Crystal  Space group  System  Functional  Remark  Result
(010)-oriented CrVO4-type FePO<sub>4</sub> surface  -  terminated by a half-occupied layer of Fe over 2 O  r²SCAN+U  -  vertical relaxation of surface iron (negative towards the centre of the slab) -1.49 Å
MnC6O6N2H6S2F6  P-1  (021) facet, terminated by ON over F  r²SCAN+U+rVV10  -  E<sub>SS</sub> − E<sub>V</sub> (filled surface states) 0.33 eV; lowest empty surface level below the bottom of the conduction band 3.03 eV; isotropic part of the surface stress tensor (positive for tension) 0.1 N/m
CdZnTe<sub>2</sub>  I-42d, No. 122  Te-on-Cd antisite  HSE06  -  (+2/+1) thermodynamic transition level above the valence band edge 0.12 eV; (+2/+1) thermodynamic transition level below the conduction band edge 1.76 eV; (+1/0) thermodynamic transition level above the valence band edge 0.43 eV; donor ionization energy (+1/0) 1.45 eV; acceptor ionization energy (0/−1) 1.49 eV; (0/−1) thermodynamic transition level below the conduction band edge 0.39 eV
(100)-oriented TiTaO<sub>4</sub> surface  Cmmm, No. 65  terminated by O over TiTaO<sub>2</sub>  r²SCAN  -  local moment on the titanium atoms nearest the surface 0.19 μB
(210)-oriented Sr<sub>3</sub>NF<sub>3</sub> surface  Pm-3m, No. 221  terminated by Sr<sub>2</sub>NF over SrF<sub>2</sub>, from the bulk band edges  HSE06  -  conduction band minimum below the vacuum level 0.4 eV
(001)-oriented Zn<sub>3</sub>BeTe<sub>4</sub> surface  I-42m, No. 121  terminated by a half-occupied layer of Zn over 2 Te, from the bulk band edges  HSE06  -  conduction band minimum below the vacuum level 2.6 eV
(100)-oriented NiRuGa<sub>2</sub> surface  P4/mmm, No. 123  terminated by NiGa over RuGa  r²SCAN  -  vacuum work function 5.0 eV
Zn<sub>3</sub>In<sub>2</sub>Se<sub>6</sub>  R3, No. 146  vacant Zn site  r²SCAN+rVV10 with HSE06 band edges  -  ZPL position for electron capture by a center of charge 0 1.06 eV; relaxation energy E<sub>rel</sub> (electron capture, initial charge 0) 0.95 eV; average phonon energy for electron capture in charge state 0 18 meV; lower limit on the Huang–Rhys factor for electron capture by a center of charge 0 53.5; classical CC-diagram barrier to nonradiative electron trapping by a defect of charge 0 0.00 eV
Y3Cu3Sb4  I-43d  (100) surface, ending in half a plane of Y2Cu2 over 2 Sb  r²SCAN  -  theoretical surface band gap 0.29 eV
BaCa<sub>5</sub>Te<sub>6</sub>  C2/m, No. 12  vacant Ca site, at (0, 0.33, 0), Wyckoff 4g, synthesis conditions most conducive to this defect  r²SCAN+rVV10 with HSE06 band edges  -  defect formation energy of the +2 charge state for E<sub>F</sub> at the valence band edge 1.59 eV; defect formation energy of the -1 charge state for E<sub>F</sub> at the valence band edge 2.53 eV; defect formation energy of the -2 charge state for E<sub>F</sub> at the valence band edge 3.03 eV
(110)-oriented C1b MnRhSb surface  -  terminated by MnRhSb over MnRhSb  r²SCAN  -  vacuum work function 4.4 eV
HfZrO<sub>4</sub>  Pc, No. 7  defect pair of a substitutional La impurity at the Zr site and a substitutional Ta impurity at the Hf site, compositionally ordered alloy  HSE06  the host may rearrange around La_Zr–Ta_Hf(+2); the host may rearrange around La_Zr(+1)  association energy (positive means attraction) for (La<sub>Zr</sub>–Ta<sub>Hf</sub>)<sup>••</sup> from La<sub>Zr</sub><sup>•</sup> + Ta<sub>Hf</sub><sup>•</sup> 0.05 eV
kyawthuite (BiSbO4)  C2/c  Sb vacancy, in the growth that favours it most  r²SCAN with HSE06 band edges  -  defect formation energy of the +3 charge state for E<sub>F</sub> at the valence band edge 3.16 eV; defect formation energy of the +2 charge state for E<sub>F</sub> at the valence band edge 4.71 eV; defect formation energy of the 0 charge state for E<sub>F</sub> at the valence band edge 8.06 eV; defect formation energy of the -2 charge state for E<sub>F</sub> at the valence band edge 11.02 eV; defect formation energy of the -3 charge state for E<sub>F</sub> at the valence band edge 13.11 eV; defect formation energy of the -5 charge state for E<sub>F</sub> at the valence band edge 18.71 eV
(110)-oriented KBi<sub>2</sub>CuS<sub>4</sub> surface  Cmc2<sub>1</sub>, No. 36  terminated by S over Bi, from the bulk band edges  r²SCAN  -  conduction band minimum below the vacuum level 3.5 eV
4H-SiC  P6<sub>3</sub>mc, No. 186  Si-on-C antisite  HSE06  shallow levels aren't counted  highest charge state in which the defect is stable 1 e; lowest stable charge state 0 e
AgZnGaTe<sub>3</sub>  Cm, No. 8  H interstitial defect, at the defect's most favorable μ limit  r²SCAN+rVV10 with HSE06 band edges  -  formation energy ΔE<sub>f</sub> with the Fermi level at the center of the bandgap 1.80 eV